## unsupported monoclinic θ-Al₂O₃(001) film (C2/m, 6 cation layers), orientation referred to a 11.8 Å × 2.9 Å × 5.6 Å cell, 2×1 periodic cell, after adsorption of 5 H₂O per 34 Å² on each face
r²SCAN+rVV10 results
remark: the same calculation in HSE06 missed its lab check; some molecules are loosely bound and turn easily; sensitive to the arrangement of H; the k-mesh can miss a band edge
bulk-referenced ionization potential (average of the two surfaces): 6.43 eV

## α-quartz O₂Si, F in an interstitial position (Fᵢ), charge +1, atom: O with 1 F at 1.47 Å and 2 Si at 1.79 Å, 1.5 Å from the defect
r²SCAN results
remark: metastable, as the same atoms form a lower defect; a lower, rearranged state exists
ground-state Bader charge of O: -0.81 e

## interstitial H in amorphous In-Ga oxide (In:Ga = 3:1), mean over 16 sites with 3 In around the hydroxyl's O, Fermi level at the conduction band minimum, against ½H2
HSE results
remark: a learned potential made the glass; not checked against measurements
E_form, charge state +1: -0.93 eV

## wurtzite AlN (P63mc), vacancy of N next to interstitial H, charge +1, spin 1/2, about C1 symmetry, nucleus: H with 2 Al at 1.76 to 1.79 Å, part of the defect, 2.47 Å from the atom with the most spin
r²SCAN on HSE06 geometries results
remark: this charge is never the stable one
¹H Fermi contact coupling: 147 MHz
electron–nuclear dipolar coupling A_dip of ¹H (A∥ = A_iso + 2A_dip): 9.35 MHz
integrated spin magnetization in the atom's Voronoi volume: 0.194 electrons

## gas-phase dissociative ionization e⁻ + SiMe3(NHMe) → SiMe2(NHMe) + CH3⁺ + 2 e⁻
ωB97M-V//ωB97X-D3(BJ) results
remark: not checked against measurements
thermochemical threshold at 0 K: 13.70 eV

## the gas-phase dissociative electron attachment e⁻ + Si(NH2)3 → Si(NH2)2 + NH2⁻
B2GP-PLYP-D3(BJ)//ωB97X-D3(BJ) results
remark: not checked against measurements
thermochemical threshold at 0 K: 1.76 eV

## amorphous TiO2 with 4.1 OH per nm², carrying the product of Mo(CO)6 → Mo(CO)5* + CO, reaction Mo(CO)5* + H2 → Mo(CO)5(H2) (which leaves the surface), 1.46 nm² cell
r²SCAN+rVV10 results
remark: one patch of a glass that a learned potential made
Mo–H separation at the saddle point for the bond that forms: 2.65 Å
dTS(Mo–O) of the bond cleaved in the reaction: 3.02 Å
lower bound on ν_imag of the transition state: 171 cm⁻¹
zero-point vibrational energy (ZPVE) correction to the transition-state energy vs separated reactants: 0.07 eV

## wurtzite GaN (P6₃mc, No. 186), Ga-on-N antisite (Ga_N), total spin moment of 3 μB in the +1 charge state and 2 μB in the 0 charge state
r²SCAN results
remark: such barriers missed their lab check, and real ones can be far lower
non-radiative electron-capture barrier by Marcus theory, starting from charge state +1: 0.03 eV
classical barrier for hole capture at charge state 0 (configuration-coordinate diagram): 0.64 eV
activation barrier for capture of a hole at charge 0, Marcus model: 0.52 eV

## amorphous In-Ga-Zn-O (In:Ga:Zn = 1:3:2), In atom (bonded to 4 O at 2.02 to 2.08 Å), pristine, quenched model 7
LAK on r²SCAN geometries results
remark: such values missed their lab check, which had only other elements; a learned potential made the glass
C_Q(¹¹⁵In): 105 MHz

## amorphous In-Zn oxide (In:Zn = 2:1), O atom (bonded to 4 In at 2.17 to 2.23 Å), defect-free, quenched sample 1
HSE06 on r²SCAN geometries results
remark: such values missed their lab check; a learned potential made the glass
¹⁷O NMR quadrupolar coupling parameter C_Q: -2.07 MHz

## bixbyite In2O3 (Ia-3), Sc on In's site, charge +1, spin 1/2, on the In site with 6 O at a mean 2.19 Å, about C1 symmetry, nucleus: Sc with 6 O at 2.06 to 2.21 Å, part of the defect, 2.19 Å from the atom with the most spin
HSE results
integrated spin magnetization in the atom's Voronoi volume: -0.012 electrons
net s-electron spin within the atom's projector augmented-wave sphere: -0.002 electrons
PAW-sphere p spin population of the atom: -0.003 electrons
d-orbital spin population in the atom's PAW sphere: -0.011 electrons

## H⁻ formation from gaseous AlH₂(AsH₃) by electron-induced ion-pair dissociation, leaving AlH(AsH₃)⁺
B2GP-PLYP-D3(BJ)//ωB97X-D3(BJ) results
remark: not checked against measurements
thermochemical threshold at 0 K: 8.68 eV

## aqueous equilibrium [Co(H2O)6]³⁺ + C2H4O7P2⁴⁻ ⇌ [Co(C2H4O7P2)(H2O)3]⁻ + 3 H2O, ligand, in any protonation state: 1-hydroxyethane-1,1-diphosphonate
ωB97M-V/C-PCM//B3LYP-D4 with no outer waters results
remark: the same calculation in ωB97M-V/SMD missed its lab check; a ligand is largely a radical, so the oxidation state is only formal
log K for binding at 25 °C: 92.8

## AsGa (F-43m, No. 216), ordered alloy formed by replacing 1 out of every 8 As atoms with S, F-43m Ga₈As₇S cell, zero net charge, [111] tensile loading, transverse and shear stresses relaxed
r²SCAN results
remark: on a coarse k-mesh that may miss the band edges
HOMO–LUMO gap at the maximum r2SCAN stress (zero if the dopant introduces carriers): 0.00 eV

## Cl⁻ formation from gaseous GeHFCl by electron-induced ion-pair dissociation, leaving GeHF⁺
B2GP-PLYP-D3(BJ)//ωB97X-D3(BJ) results
remark: not checked against measurements
thermochemical threshold at 0 K: 8.73 eV

## rutile-type TiO₂–SnO₂ superlattice with (100) interfaces, 1 and 1 cation planes in turn, stress-free, space group Cmm2, the ideal rutile cell's axes, single domain at 0 K and fixed strain
r²SCAN+rVV10 with PBEsol's Born charges and ε∞ results
remark: this method missed its lab check; the cell is polar, so this may be a frozen ferroelectric's response; undoped rutile TiO2 comes out much too soft
lowest principal value of the static dielectric constant κ: 18.1
intermediate principal value of the static permittivity tensor: 25.0
largest principal component of the total (electronic + ionic) static dielectric tensor: 61.5